Formula	Space group	Case	Functional	Remark	Result
Ba2SrCaS4	P2/m	temperature: 600 K	r²SCAN+rVV10	-	lattice thermal conductivity (a) 2.2 W/(m K); lattice thermal conductivity (b) 2.5 W/(m K); lattice thermal conductivity (c) 2.2 W/(m K)
Ba4RhSbO8	Cmmm	-	r²SCAN	-	rms displacement at 298 K (Ba, a) 0.082 Å; rms displacement at 298 K (Ba, b) 0.073 Å; rms displacement at 298 K (Ba, c) 0.083 Å; rms displacement at 298 K (Rh, a) 0.054 Å; rms displacement at 298 K (Rh, b) 0.060 Å; rms displacement at 298 K (Rh, c) 0.054 Å
Rb3AuSn4	Pmmn	-	r²SCAN	-	static permittivity 13.4
Na3BeAlSi2O8	P21212	temperature: 300 K	r²SCAN	-	median free path (heat carriers) 47 nm; median speed (heat carriers) 3.8 km/s; median lifetime (heat carriers) 9.7 ps
t-BaSnF4	-	-	r²SCAN+rVV10	-	percent change of axes for 1 percent of volume (a) 0.13; percent change of axes for 1 percent of volume (c) 0.74
ScTaO4	C2/c	holes in the valence band	HSE06 with spin–orbit coupling	-	Seebeck coefficient at 900 K (doping 1e+18 per cm³) 808 μV/K; Seebeck coefficient at 900 K (doping 1e+19 per cm³) 610 μV/K; Seebeck coefficient at 900 K (doping 1e+20 per cm³) 412 μV/K; Seebeck coefficient at 900 K (doping 1e+21 per cm³) 218 μV/K
tetragonal Ba2YCu3O6	P4/mmm	temperature: 300 K	r²SCAN	-	median free path (heat carriers) 9.6 nm; median speed (heat carriers) 2.4 km/s; median lifetime (heat carriers) 5.5 ps
CuZn2AlS4	I-42m	-	r²SCAN	without LO-TO splitting	top optical phonon 435 cm⁻¹